Relaxed structures from a DFT study of the reaction C2H5* + H* → C2H6(g) (recombinative desorption) at a threefold atom at the trench's edge and the dimer atom that it bears (Ga-C2H5 and As-H) on otherwise clean GaAs(001)-β2(2×4)

They can include metastable forms and reference structures, such as a clean host or a free molecule. Learned potentials proposed many of the starting structures, and made any amorphous part.

A slab (As56C2Ga44H30), relaxed in r2SCAN+rVV10 with the first 56 atoms held:
132
Lattice="15.9741 0 0 0 15.9741 0 0 0 25" pbc="T T F"
H 0.833 0 6
H 3.16 0 6
H 7.154 0 6
H 8.82 0 6
H 11.147 0 6
H 15.141 0 6
H 3.16 3.994 6
H 4.827 3.994 6
H 7.154 3.994 6
H 11.147 3.994 6
H 12.814 3.994 6
H 15.141 3.994 6
H 0.833 7.987 6
H 3.16 7.987 6
H 7.154 7.987 6
H 8.82 7.987 6
H 11.147 7.987 6
H 15.141 7.987 6
H 3.16 11.981 6
H 4.827 11.981 6
H 7.154 11.981 6
H 11.147 11.981 6
H 12.814 11.981 6
H 15.141 11.981 6
As 1.997 0 6.994
As 5.99 0 6.994
As 9.984 0 6.994
As 13.977 0 6.994
As 1.997 3.994 6.994
As 5.99 3.994 6.994
As 9.984 3.994 6.994
As 13.977 3.994 6.994
As 1.997 7.987 6.994
As 5.99 7.987 6.994
As 9.984 7.987 6.994
As 13.977 7.987 6.994
As 1.997 11.981 6.994
As 5.99 11.981 6.994
As 9.984 11.981 6.994
As 13.977 11.981 6.994
Ga 1.997 1.997 8.406
Ga 5.99 1.997 8.406
Ga 9.984 1.997 8.406
Ga 13.977 1.997 8.406
Ga 1.997 5.99 8.406
Ga 5.99 5.99 8.406
Ga 9.984 5.99 8.406
Ga 13.977 5.99 8.406
Ga 1.997 9.984 8.406
Ga 5.99 9.984 8.406
Ga 9.984 9.984 8.406
Ga 13.977 9.984 8.406
Ga 1.997 13.977 8.406
Ga 5.99 13.977 8.406
Ga 9.984 13.977 8.406
Ga 13.977 13.977 8.406
As 4.011 2.006 9.806
As 11.973 1.961 9.757
As 0.046 2.077 9.759
As 8.004 2.087 9.809
As 8.002 5.907 9.803
As 4.013 5.979 9.809
As 4.012 10.002 9.805
As 8.007 10.042 9.814
As 11.973 9.951 9.756
As 0.048 10.061 9.759
As 8.004 13.895 9.807
As 4.015 13.967 9.811
As 12.046 5.989 9.912
As 15.955 5.954 9.896
As 15.956 13.942 9.898
As 12.048 13.979 9.903
Ga 8.061 0.004 11.068
Ga 4.067 7.993 11.143
Ga 8.085 7.961 11.096
Ga 4.078 0.001 11.157
Ga 12.332 0.074 11.228
Ga 15.778 0.108 11.163
Ga 12.294 8.074 11.242
Ga 15.771 8.092 11.16
Ga 12.155 3.872 11.292
Ga 15.899 3.922 11.347
Ga 4.09 3.989 11.283
Ga 12.21 11.876 11.262
Ga 15.913 11.908 11.346
Ga 4.098 11.983 11.291
Ga 8.053 11.969 11.34
Ga 8.07 4.008 11.356
As 1.941 8.006 12.446
As 6.079 7.998 12.449
As 10.152 15.967 12.418
As 1.948 0.016 12.452
As 6.09 0.003 12.462
As 10.148 7.943 12.452
As 14.073 0.734 12.821
As 14.023 3.274 12.812
As 2.079 3.986 12.759
As 6.059 3.974 12.828
As 10.068 3.996 12.765
As 14.067 8.718 12.814
As 14.034 11.256 12.813
As 2.087 11.985 12.76
As 6.064 11.987 12.84
As 10.091 11.98 12.766
Ga 2.684 1.851 13.823
Ga 9.498 1.856 13.791
Ga 2.636 6.141 13.796
Ga 2.67 9.847 13.815
Ga 9.512 9.836 13.781
Ga 2.669 14.135 13.805
Ga 9.468 14.122 13.798
Ga 5.941 6.168 14.031
Ga 6.084 1.785 14.112
Ga 10.2 6.113 14.099
Ga 6.051 9.791 14.087
Ga 6.076 14.187 14.101
H 12.648 6.136 14.706
As 8.052 6.821 15.197
C 11.748 6.041 15.321
H 11.903 3.881 15.506
As 4.138 1.25 15.615
As 8.049 1.258 15.599
As 4.092 6.731 15.6
As 4.121 9.241 15.606
As 8.029 9.279 15.584
As 4.128 14.717 15.601
As 8.03 14.721 15.607
H 11.704 6.928 15.96
C 11.785 4.759 16.147
H 7.995 6.388 16.643
H 10.873 4.619 16.733
H 12.626 4.757 16.846
